Computed values

Q: What does rev-vdW-DF2 give for the reaction CH3NC(CH3)NCH2* → CH3NC(CH3)NCH* + H* on Al-terminated NiAl(100) (remark: this method missed its lab check)?
A: The Ea from the adsorbed reactant is 1.04 eV and the ETS relative to the gas-phase reactant is -3.21 eV.

Q: What does LAK on r²SCAN geometries give for an In atom (with a share of the trapped electrons; neighbours O at 2.13, 2.24, 2.27 and 2.44 Å; nearest metal In at 2.94 Å; 1.9 Å from the defect) at an O vacancy holding one H (charge -1; as H on metal; the missing O was bonded to 2 In and 1 Ga; nearest metals In at 1.9 Å, In at 1.9 Å, Ga at 1.9 Å, In at 3.3 Å and Ga at 3.5 Å) in amorphous In-Ga oxide (In:Ga = 1:2) (remark: such values missed their lab check, which had only other elements; a learned potential made the glass; metals trap two of the electrons, and in HSE06 such forms are almost never as stable as charge +1)?
A: The indium-115 quadrupolar coupling C_Q is -369 MHz and the EFG tensor asymmetry is 0.28.

Q: What does r2SCAN give for heavily H-doped In2O3 (Ia-3) with 1.04% substitution on the O sublattice (4.8×10²⁰ cm⁻³) (neutral dopants on a regular lattice, r2SCAN cell of the dopant-free crystal, SOC off) (remark: the same calculation in HSE06 missed its lab check)?
A: The computed shift in band-gap energy when the undoped host is given as many electrons, balanced by a uniform positive background charge is -0.009 eV, the optical bandgap increase of the undoped host with as many excess electrons in a homogeneous neutralizing background is 0.846 eV, the optical effective mass of the undoped host with the same number of electrons added in a jellium background is 0.329 m_e and the unscreened plasma energy ħω_p of the undoped host at the same electron density in jellium is 1.41 eV.

Task: estimate the HSE06 result for Rh on Si's site in beta-Si3N4 (P63/m) (charge 0, spin 1/2, about Cs symmetry, nucleus: N with 2 Si at 1.71 to 1.72 Å and 1 Rh at 1.84 Å, 1.84 Å from the atom with the most spin).
Answer: isotropic hyperfine parameter A_iso of ¹⁴N 16.0 MHz, ¹⁴N dipolar HFCC A_dip (A∥ = A_iso + 2A_dip) 6.58 MHz, ¹⁴N quadrupole coupling constant e²qQ/h 0.77 MHz, asymmetry parameter of the electric-field-gradient (EFG) tensor 0.53, Voronoi atomic spin population ρ 0.090 electrons and s contribution to the site's PAW-sphere spin magnetisation 0.006 electrons